First-principles data

- La$_3$ScH$_4$I$_8$ (Imm2): DFT-LDA calculated band gap 2.38 eV
- BaNi$_3$ (R-3m): HISS calculated band gap 0.00 eV
- MoWO$_4$F$_4$ (C2/m): HSE06 hybrid DFT calculated band gap 4.06 eV
- Mg4AgIn5 (P4/mmm), (110) surface, 4.5 Å film: HSE06 hybrid DFT calculated band gap 0.00 eV
- Mg2Pd3Sn (P-3m1), (11-20) surface, 11.3 Å film: MS0 calculated band gap 0.00 eV
- Sc$_3$GaN$_4$ (C2/m), (010) facet, 7.8 Å film: HSE06 hybrid DFT calculated band gap 1.77 eV
- GdO2 (C2/m), (010) surface, 7.8 Å film: HISS calculated band gap 4.79 eV
- MgTl$_2$SiTe$_4$ (I-42m), (100) facet, 4.2 Å film: HSE06 hybrid DFT calculated band gap 1.47 eV